Crystal  Symmetry  System  Method  Remark  Result  expt.
TiPtSi  Pnma  +2% biaxial strain in the (010) plane, other dimensions held  GGA-PBEsol  -  mean distance to the nearest neighbour 2.501 Å; shortest distance from Si to its first shell of neighbours 2.420 Å; longest distance from Si to its first shell of neighbours 2.783 Å  -
tetragonal IrPtAl2  P4/mmm  -  r²SCAN  -  density of states within about 0.2 eV of the Fermi level 0.377 states/eV per atom; mean Fermi velocity 5.623 10⁵ m/s  -
2H-SiC  -  -  DFT-LDA  -  formation energy -0.25 eV per atom  SiC (phase not stated): formation enthalpy = -65.3 kJ/mol (298 K)
monoclinic HfZrN2  C2/m  -  PET-OMat-S (machine-learned potential)  -  volume 11.9 Å³ per atom  -
monoclinic PdNiSi2  P2_1  -2.25% uniaxial strain along [001]  DFT-LDA  -  volume 12.3 Å³ per atom  -
cubic CsGeI3  -  -  GGA-PBEsol  -  lowest optical phonon at the zone centre (negative if imaginary) -31.93 cm⁻¹  -
cubic CaSi2  P4_332  on the lattice of SrSi2  PET-OMat-S (machine-learned potential)  -  longitudinal speed of sound in a polycrystal 5.246 km/s; transverse speed of sound in a polycrystal 2.544 km/s; elastic Debye temperature 297.1 K  -
Zr2Ti3N5  C2/m  +1% uniaxial strain along [001]  PET-OMAD-S (machine-learned potential)  -  energy relative to the unstrained cell 0.902 meV/atom; uniaxial stress, positive in tension 2.767 GPa  -
ZrSi5N8  Pm  -  GFN1-xTB (tight binding)  -  bulk modulus 153 GPa  -
CuZnO2  F-43m  -  r²SCAN  doubtful: it includes the strain energy of another functional's geometry  formation energy -1.06 eV per atom  -
trigonal WMoS3Se  P3m1  -  HSE06@PBE  -  calculated smallest direct gap 1.968 eV  -
orthorhombic HfSi3O8  Fmm2  -  r²SCAN  -  calculated band gap 5.43 eV  -
trigonal BeCdNI  P3m1  at 5 GPa  PW91  -  volume 19.4 Å³ per atom  -
monoclinic PdPtGeSi  Pm  -  PW91  -  density of states at the Fermi level 0.297 states/eV per atom  -
orthorhombic CdZn2SnSe2Te2  Cmm2  -  r²SCAN  -  hole mass (harmonic mean over directions) 0.623 m_e  -
hexagonal WAl5  P6_322  +1.6% uniaxial strain along [0001]  GGA-PBEsol  -  density of states within about 0.4 eV of the Fermi level 0.186 states/eV per atom  -